the reaction Ru(EtCp)* + O* → Ru(cyclo[C(CHCH3)CHCHCHCH])* + OH* on Ru(0001) was studied in r²SCAN+rVV10//rev-vdW-DF2 (remark: the same calculation in rev-vdW-DF2 missed its lab check; the barrier may be too low, as DFT didn't follow the whole path), where its activation barrier from the separately adsorbed reactants equals 1.64 eV.

the bimolecular surface reaction of N(CH3)2 and CH3OH adsorbates to HN(CH3)2 and CH3O adsorbates on the (321) face of molybdenum was studied in rev-vdW-DF2 (remark: this method missed its lab check), where its activation barrier from the separately adsorbed reactants equals 0.52 eV.